Computed values

Within DFT-PBEsol, Si at the Σ19 symmetric tilt GB in fcc Al with boundary plane (331) and tilt axis [1-10] (solute coverage 1.15 atoms/nm²) (remark: the same calculation in r2SCAN missed its lab check) is found to have a segregation energy at the most stable site, relative to the most stable site in bulk Al (negative = bound) of -0.26 eV.
Within r2SCAN+rVV10//rev-vdW-DF2, the reaction Al(C2H5)(dmap)* → Al(dmap)* + C2H5* on Al/Cu-terminated θ-CuAl2(101) (dmap: 1-dimethylamino-2-propoxide) (remark: the same calculation in rev-vdW-DF2 missed its lab check) is found to have an activation energy from the adsorbed reactant of 1.01 eV.
Within r2SCAN+rVV10, a gain peak (mostly the antisymmetric C-H stretch of CH3 bonded to In) in the infrared difference spectrum (after less before, reacting groups only, field normal to the surface, 20 cm-1 line width) of the step O-SiMe3* + InMe3 → O-InMe2* + SiMe4 (earlier: SiMe3(NMe2) binds at O-H and loses NMe2 as HNMe2) on (101)-oriented alpha-cristobalite SiO2 with 4.9 Q3 Si-OH surface sites per nm² (A_cell = 1.6 nm²) (remark: such values missed their lab check in r2SCAN+rVV10; the product may have lower forms) is found to have a harmonic frequency ω of 3128 cm-1.
Within RPBE ΔSCF on r2SCAN+rVV10 geometries, an N atom (bonded to 2 C and Hf) of intact adsorbed Hf(NEtMe)4 on TaN(100) (cubic, clean, distorted) (θ = 0.65 nm⁻²) (remark: not checked against measurements; the thin slab distorts; the surface is metastable, as it has a lower form; the slab is probably too thin, so it may be 0.4 eV off; the hole is probably overscreened in this small cell; a charge-transfer final state, so the main line may lie higher) is found to have a core-level N 1s binding-energy shift (relative to N bonded to 2 C and Hf in gaseous Hf(NEtMe)4, after adding the adsorbate-free surface's work function) of -0.43 eV.
Within RPBE//r2SCAN+rVV10, the reaction HF(g) → F(surface) + 1/2 H2(g) on initially unpassivated GaAs(110) with fluorine adsorbed to an areal density of 1.5 atoms/nm² (A = 1.35 nm² per surface cell) (remark: r2SCAN+rVV10 missed its lab check on metals; a rebuilt layer, which a real surface needn't reach) is found to have a mean reaction energy between zero coverage and this coverage of -0.15 eV.
Within ωB97M-V//ωB97X-D3(BJ), the gas-phase conversion of NbH2Cl3 to NbH3Cl2 via protonolysis by H2 with release of HCl (remark: this method missed its lab check on transition metals' reaction enthalpies) is found to have a 298 K reaction enthalpy of 110.9 kJ mol⁻¹, a reaction free energy ΔG at 100 °C and 1 bar of 104.4 kJ mol⁻¹, a reaction free energy ΔG at 200 °C and 1 bar of 102.5 kJ mol⁻¹, a reaction free energy ΔG at 300 °C and 1 bar of 100.8 kJ mol⁻¹ and a reaction free energy ΔG at 400 °C and 1 bar of 99.1 kJ mol⁻¹.
Within HSE06 on r2SCAN geometries, an In atom (bonded to 5 O; 3.64 Å from the defect) at an O vacancy holding one H (charge +1; as H on metal; the missing O was bonded to 1 Ga and 3 Zn; nearest metals Zn at 1.8 Å, Zn at 1.8 Å, Zn at 2.7 Å, Zn at 2.9 Å and Ga at 2.9 Å) in amorphous In-Ga-Zn oxide (In:Ga:Zn = 1:3:6) (remark: such values missed their lab check, which had only other elements; a learned potential made the glass; includes a lasting rearrangement of the glass) is found to have a C_Q(¹¹⁵In) of 232 MHz.
gaseous W(CO)5(PMe3) (name: pentacarbonyl(trimethylphosphine)tungsten) was studied in ωB97X-D3(BJ), where its ZPE equals 4.288 eV.
A Zr dopant on an Y site complexed with a H interstitial defect (Zr_Y–H_i) in cubic Y2O3 (charge -1, spin 1/2, on the Y site with 6 O at a mean 2.28 Å, about C1 symmetry, nucleus: O with 4 Y at 2.24 to 2.31 Å, 4.08 Å from the atom with the most spin) was studied in DD-PBE0 on HSE06 geometries, where its a_iso(¹⁷O) equals -9.56 MHz, its anisotropic part b of the ¹⁷O hyperfine interaction (A∥ = a_iso + 2b) equals -2.22 MHz, its oxygen-17 quadrupole coupling constant (QCC) equals -0.82 MHz and its net unpaired spin inside the atomic Voronoi polyhedron equals 0.040 electrons.
A Ba dopant on a Nb site (Ba_Nb) in ferroelectric LiNbO3 (R3c) was studied in DFT-HSE06, where its highest stable charge state equals 3 e and its lower end of the stable charge-state range equals -3 e.
Within DD-PBE0 on HSE06 geometries, Be on Ga's site next to Be on Ga's site in beta-Ga2O3 (C2/m) (charge -1, spin 1/2, on the Ga site with 4 O at a mean 1.84 Å and the Ga site with 4 O at a mean 1.84 Å, about Cs symmetry, nucleus: Ga with 4 O at 1.83 to 1.87 Å, 3.45 Å from the atom with the most spin, mean of 2 alike) (remark: the isotropic part lacks core polarization) is found to have an isotropic hf interaction constant a of ⁶⁹Ga of -7.04 MHz and a b(⁶⁹Ga) (axial hf term, A∥ = a + 2b) of 0.43 MHz.
Within DFT-r2SCAN, an O atom (bonded to 2 In and 2 Zn; 2.54 Å from the defect) at an O vacancy (charge 0; the missing O was bonded to 2 In and 2 Zn; nearest metals Zn at 2.1 Å, Zn at 2.2 Å, In at 2.3 Å, In at 2.6 Å and Zn at 3.3 Å) in amorphous In-Zn oxide (In:Zn = 1:2) (remark: not checked against measurements; a learned potential made the glass; with the core hole its sign may differ) is found to have a ΔEB(O 1s, initial state) with respect to the pristine-film O average of 0.03 eV and an O 1s binding energy shift in the initial-state approximation, relative to the same atom without the defect of 0.14 eV.
Within DFT-r2SCAN, an In atom (with a share of the trapped electrons; neighbours O at 2.09, 2.11 and 2.15 Å; nearest metal In at 2.78 Å; 4.36 Å from the defect) at interstitial H (charge -1; as a hydroxyl; nearest metals Zn at 2.2 Å, In at 2.3 Å, In at 2.6 Å, In at 2.8 Å and In at 3.4 Å) in amorphous In-Zn-O with In:Zn = 5:1 (remark: not checked against measurements; a learned potential made the glass; it may ionize in a larger cell; metals trap two of the electrons, and in HSE06 such forms are almost never as stable as charge +1; without the cell's charged background, about 0.2 eV higher per unit of positive charge; with the core hole its sign may differ) is found to have a ΔEB(In 1s, initial state) with respect to the pristine-film In average of 0.17 eV and an In 1s binding energy shift in the initial-state approximation, relative to the same atom without the defect of 0.02 eV.
The reaction Hf-O + H2 → Hf-H + H-O of one molecule with one Hf-O bond in amorphous Hf2Si2O5N2 (at one 2.21 Å bond picked for a low transition state, with the attacked Hf bonded to 6 O, and the leaving O to 3 Hf at angles of 99° and 137° to the bond, with the molecule beside it, before it reacts) was studied in r2SCAN+rVV10 (remark: a learned potential made the glass), where its Bader charge on the attacked Hf atom equals 2.64 e, its net Bader charge on the departing O equals -1.29 e, its Bader charge q of the attacking H from the incoming molecule equals -0.07 e and its Bader charge on the transferred H atom equals 0.06 e.
Within DD-r2SCAN, a Ca-site vacancy complexed with a F interstitial (V_Ca–F_i) in fluorite CaF2 (most favourable atomic arrangement for each defect charge) (remark: not checked against measurements) is found to have a lowest eigenvalue of the elastic dipole tensor in charge state -1, with the Fermi level at the VBM (positive for lattice expansion) of 6.1 eV, a middle of the three eigenvalues of the elastic dipole P, charge state q = -1, Fermi level pinned at the VBM, P > 0 for expansion of 9.7 eV and a most positive principal value of the elastic dipole tensor for charge state -1, Fermi level pinned at the VBM (positive for an expansive defect) of 9.7 eV.
A freestanding 0.4-nm-thick (11-20)-oriented thin film of trigonal Ni2Al3 (P-3m1) (at 300 K, for charge transport in the [1-100] direction in a slab of 2 atomic planes) was studied in PBEsol on rescaled r2SCAN geometries (remark: not checked against measurements), where its ballistic-limit G/W (chemical potential shift Δμ = -0.2 eV) equals 6.44 G₀/nm, its ballistic-limit G/W (chemical potential shift Δμ = -0.1 eV) equals 6.59 G₀/nm, its ballistic-limit G/W (chemical potential shift Δμ = +0.1 eV) equals 5.35 G₀/nm and its ballistic-limit G/W (chemical potential shift Δμ = +0.2 eV) equals 4.82 G₀/nm.
an arsenic dangling bond backed by two Ga atoms and one As atom, near an Al2O3/GaAs(001) (As-terminated) interface (1.6 Å into the GaAs from interface 2, the lower As-terminated (001) face of GaAs against Al2O3, total charge 0, reaction: among the atoms of As-H + HF, a step that breaks As-H, As-H, Ga-As and Al-F and forms As-As, As-H, Ga-H, Al-F, O-Al and Al-F) was studied in r2SCAN+rVV10 (remark: one path at one site in one model; an end point may not be fully relaxed; not checked against measurements), where its relative energy of the final state (zero = neutral passivated site alone + HF gas) equals -1.44 eV.
The recoil ejection of O from the surface of bare (001)-oriented monoclinic WO3 surface (oxygen at the very top of the slab, attached through 1 O–W bond, recoiling perpendicularly outward, 0 K, 1.08 nm² cell) was studied in HSE06 on r2SCAN geometries (remark: not checked against measurements), where its vertical dissociation energy for removing a neutral oxygen atom at fixed geometry equals 7.54 eV.
Within PBEsol ΔSCF on r2SCAN+rVV10 geometries, a C atom (bonded to 2 C and N) of intact adsorbed aniline on surface-hydroxylated m-HfO2(001) (7.6 OH_br/nm²) (θ = 0.95 nm⁻²) (remark: its lab check passed, but had no case like this) is found to have a C 1s BE (vs. E_vac of the adsorbate-free surface, one-point calibration to experiment) of 291.11 eV.
Within DFT (LDA), antipolar Pbca HfO2 co-doped with 6.25% Sc on the cation sublattice and 3.12% H on the anion sublattice (zero stress, one Hf30Sc2O62H2 special quasirandom structure (SQS)) (remark: not checked against measurements) is found to have a smallest pseudocubic lattice constant of 4.946 Å, an intermediate pseudocubic lattice parameter of 5.004 Å and a longest edge of the pseudocubic cell of 5.167 Å.
Within r2SCAN+rVV10, C2H6 on an otherwise clean Cu(100) surface (non-dissociative adsorption, θ = 0.99 nm⁻²) is found to have a d_min(H_ads-Cu_surf) of 2.31 Å, a largest C-H bond length change, adsorbed minus free molecule of 0.011 Å and a maximum change in C–C bond length upon adsorption of -0.004 Å.
the reaction MoO2Br* → MoOBr* + O* on Mo/Si-terminated tetragonal MoSi2(110) was studied in r2SCAN+rVV10//rev-vdW-DF2 (remark: the same calculation in rev-vdW-DF2 missed its lab check; only an estimate, as no saddle converged), where its activation energy from the adsorbed reactant equals 0.26 eV.
zinc-blende-type AlN alloyed with Fe at a cation fraction of 4.17% (zero stress, one Al46Fe2N48 special quasirandom structure (SQS)) was studied in HSE06 on r2SCAN+rVV10 geometries (remark: not checked against measurements), where its ΔEv relative to wurtzite (anion alignment) equals -0.03 eV and its conduction band minimum relative to that of the wurtzite phase, anion-aligned equals -0.30 eV.
Within r2SCAN+rVV10, the reaction SiH2(NHtBu)2 → SiH2(NHtBu)* + NHtBu* (dissociative adsorption) on bare TiN(100) facet (lateral cell area of 1.16 nm²) (remark: its electronic state is in doubt; the saddle may be that of another motion) is found to have a Bader charge of reacting Ti (TS) of 1.91 e, a Bader charge of reacting Si (TS) of 2.97 e and a Bader charge of reacting N (TS) of -1.22 e.
Within r2SCAN+rVV10, layered hexagonal (held flat) AlN with O on 6.25% of anion sites and compensating vacancies on 2.08% of cation sites (clamped to the wurtzite phase's (0001) plane at -3% biaxial strain, Al47N45O3 cell) is found to have an effective CN of Al of 3.2, an average bond length lav of Al of 1.751 Å, an effective CN of N of 3.2, an average bond length lav of N of 1.754 Å, an effective CN of O of 2.0 and an average bond length lav of O of 1.702 Å.
SiH2I2 on Si-terminated TaSi2(10-12) with 3.9 preadsorbed N(CH3)2 per nm² (lateral cell area: 1.53 nm²) was studied in optB88-vdW//rev-vdW-DF2 (remark: the same calculation in rev-vdW-DF2 missed its lab check on clean surfaces; an adsorbed state may be short-lived; it may split as it lands), where its ΔE_ads (negative for stable adsorption) equals -0.54 eV.
A Si dopant on a Zr site complexed with a Ti dopant on a Zr site (Si_Zr–Ti_Zr) in baddeleyite (ZrO2) (charge -1, spin 1/2, about C1 symmetry, nucleus: Ti with 7 O at 2.01 to 2.37 Å and 1 Si at 2.84 Å, part of the defect and with the most spin) was studied in DFT-HSE06 (remark: transition-metal guests' couplings missed their lab check; the orbital term is left out, and may be large), where its ⁴⁷Ti anisotropic hyperfine coupling b (A∥ = a + 2b) equals 16.7 MHz.
Ge_C at the 60° perfect dislocation in cubic C (Fd-3m) (Burgers vector 1/2⟨110⟩, line along ⟨110⟩, glide plane (111), core structure: glide set, with a 5/7 ring and its core atoms paired along the line, one defect per 10.1 Å of line) was studied in dielectric-dependent r2SCAN hybrid on r2SCAN geometries (remark: the same calculation in r2SCAN missed its lab check in Si), where its segregation energy to the dislocation for charge state 0, sign chosen so that positive means attraction equals 5.02 eV.
the antipolar Pbca phase of Hf0.5Zr0.5O2 with 6.25% Sn substitution on the cation sublattice (epitaxially strained to the (111) plane of the polar phase at -2% biaxial strain, in its own lowest-energy orientation, single Hf15Zr15Sn2O64 SQS) was studied in DFT-r2SCAN (remark: not checked against measurements), where its relative energy with respect to the ferroelectric Pca2_1 film equals -20.8 meV per formula unit.
Within r2SCAN+rVV10, one H2 molecule in vitreous CaMgSi2O6 (at one cell's bottleneck, in a ring of 1 Mg, 4 Si and 5 O atoms, centred 1.88 Å from the nearest atom of the undisturbed glass, closest contact H to Mg 1.98 Å) (remark: not checked against measurements; a learned potential made the glass; bonds of the glass change; a lower path may be missing) is found to have a permeation barrier (highest point on the lowest-barrier path through the glass, relative to the free gas) of 0.98 eV, an energy barrier for diffusion along the easiest path through the glass (highest point minus lowest-energy site) of 0.97 eV and a permeation-barrier zero-point correction ΔE_ZPE of 0.22 eV.
A Ga atom (bonded to 4 O and 1 H; to 4 O without the defect; 1.62 Å from the defect) at an O vacancy holding two H (charge 0; as two H on metals; the missing O was bonded to 3 Ga; nearest metals Ga at 1.6 Å, Ga at 2.1 Å, Ga at 2.4 Å, In at 3.3 Å and Ga at 3.4 Å) in amorphous In-Ga oxide (In:Ga = 1:1) was studied in HSE06 on r2SCAN geometries (remark: such values missed their lab check; a learned potential made the glass; includes a lasting rearrangement of the glass), where its ⁷¹Ga C_Q equals -20.2 MHz.
Within HSE06 on r2SCAN geometries, an O atom (neighbours Ga at 1.84 Å (which has 4 O), Ga at 1.86 Å (4 O), In at 2.13 Å (5 O); 2.41 Å from the defect) at an O vacancy (charge +2; the missing O was bonded to 2 In and 1 Ga; nearest metals Ga at 2.1 Å, In at 2.2 Å, In at 2.3 Å, In at 3.1 Å and Zn at 3.4 Å) in amorphous In-Ga-Zn-O (In:Ga:Zn = 3:1:1) (remark: such values missed their lab check; a learned potential made the glass) is found to have a ¹⁷O quadrupole coupling C_Q (eQV_zz/h) of 5.40 MHz and a ηQ of 0.08.